Calculated properties

r2SCAN+rVV10 run on melt-quenched amorphous Y0.86La0.08Al0.06O1.5 (remark: a learned potential made the glass; this method failed its lab check; its conductivities tend to be low) finished: AF thermal conductivity at 600 K = 1.00 W/m-K
r2SCAN+rVV10 run on melt-quenched amorphous Ta0.51Al0.31Zr0.18O2.1 (remark: a learned potential made the glass; this method failed its lab check; its conductivities tend to be low) finished: AF thermal conductivity at 100 K = 0.361 W/m-K, AF thermal conductivity at 150 K = 0.506 W/m-K, AF thermal conductivity at 200 K = 0.615 W/m-K, AF thermal conductivity at 250 K = 0.696 W/m-K, AF thermal conductivity at 400 K = 0.838 W/m-K, AF thermal conductivity at 500 K = 0.885 W/m-K
r2SCAN+rVV10 run on melt-quenched amorphous Ge0.25Te0.15Se0.6 (remark: a learned potential made the glass; this method failed its lab check; its conductivities tend to be low) finished: AF thermal conductivity at 100 K = 0.120 W/m-K, AF thermal conductivity at 150 K = 0.127 W/m-K, AF thermal conductivity at 200 K = 0.130 W/m-K, AF thermal conductivity at 250 K = 0.132 W/m-K, AF thermal conductivity at 400 K = 0.134 W/m-K, AF thermal conductivity at 500 K = 0.134 W/m-K
r2SCAN+rVV10 run on amorphous MgAl2O4 (remark: a learned potential made the glass; this method failed its lab check; its conductivities tend to be low) finished: AF thermal conductivity at 600 K = 1.81 W/m-K
r2SCAN+rVV10 run on melt-quenched amorphous silicon lanthanum aluminum oxynitride (La/(Si+La+Al) = 0.19, Al/(Si+La+Al) = 0.14, N/(N+O) = 0.3) (remark: a learned potential made the glass; this method failed its lab check; its conductivities tend to be low) finished: AF thermal conductivity at 600 K = 1.06 W/m-K
r2SCAN+rVV10 run on melt-quenched amorphous Ge0.3Sb0.18Te0.52 (remark: a learned potential made the glass; this method failed its lab check; its conductivities tend to be low) finished: AF thermal conductivity at 100 K = 0.154 W/m-K, AF thermal conductivity at 150 K = 0.161 W/m-K, AF thermal conductivity at 200 K = 0.163 W/m-K, AF thermal conductivity at 250 K = 0.165 W/m-K, AF thermal conductivity at 400 K = 0.166 W/m-K, AF thermal conductivity at 500 K = 0.166 W/m-K
r2SCAN+rVV10 run on melt-quenched amorphous Ge0.17Te0.15Se0.68 (remark: a learned potential made the glass; this method failed its lab check; its conductivities tend to be low) finished: AF thermal conductivity at 600 K = 0.127 W/m-K
r2SCAN+rVV10 run on melt-quenched amorphous Zr0.48La0.26Si0.14Ti0.12O1.87 (remark: a learned potential made the glass; this method failed its lab check; its conductivities tend to be low) finished: AF thermal conductivity at 600 K = 0.963 W/m-K
r2SCAN+rVV10 run on melt-quenched amorphous Hf0.31Al0.3Si0.21Y0.18O1.76 (remark: a learned potential made the glass; this method failed its lab check; its conductivities tend to be low) finished: AF thermal conductivity at 600 K = 0.945 W/m-K
r2SCAN+rVV10 run on melt-quenched amorphous Ta0.65Al0.35O2.15 (remark: a learned potential made the glass; this method failed its lab check; its conductivities tend to be low) finished: AF thermal conductivity at 600 K = 0.873 W/m-K
r2SCAN+rVV10 run on amorphous Sn58In24Mg18 oxide (remark: a learned potential made the glass; this method failed its lab check; its conductivities tend to be low) finished: AF thermal conductivity at 600 K = 0.965 W/m-K
r2SCAN+rVV10 run on amorphous H50Si30N20 at 1.970 g/cm³ (remark: a learned potential made the glass; this method failed its lab check; its conductivities tend to be low) finished: AF thermal conductivity at 100 K = 0.296 W/m-K, AF thermal conductivity at 150 K = 0.401 W/m-K, AF thermal conductivity at 200 K = 0.478 W/m-K, AF thermal conductivity at 250 K = 0.541 W/m-K, AF thermal conductivity at 400 K = 0.671 W/m-K, AF thermal conductivity at 500 K = 0.723 W/m-K
r2SCAN+rVV10 run on melt-quenched amorphous In0.59Zn0.41O1.3 (remark: a learned potential made the glass; this method failed its lab check; its conductivities tend to be low) finished: AF thermal conductivity at 600 K = 0.870 W/m-K
r2SCAN+rVV10 run on amorphous Sn61Zn39 oxide (remark: a learned potential made the glass; this method failed its lab check; its conductivities tend to be low) finished: AF thermal conductivity at 100 K = 0.450 W/m-K, AF thermal conductivity at 150 K = 0.597 W/m-K, AF thermal conductivity at 200 K = 0.698 W/m-K, AF thermal conductivity at 250 K = 0.767 W/m-K, AF thermal conductivity at 400 K = 0.874 W/m-K, AF thermal conductivity at 500 K = 0.905 W/m-K
r2SCAN+rVV10 run on amorphous As29Sb10In9Se52 (remark: a learned potential made the glass; this method failed its lab check; its conductivities tend to be low) finished: AF thermal conductivity at 600 K = 0.159 W/m-K
r2SCAN+rVV10 run on amorphous B44Ge36Si20 oxide (remark: a learned potential made the glass; this method failed its lab check; its conductivities tend to be low) finished: AF thermal conductivity at 100 K = 0.306 W/m-K, AF thermal conductivity at 150 K = 0.385 W/m-K, AF thermal conductivity at 200 K = 0.435 W/m-K, AF thermal conductivity at 250 K = 0.471 W/m-K, AF thermal conductivity at 400 K = 0.540 W/m-K, AF thermal conductivity at 500 K = 0.569 W/m-K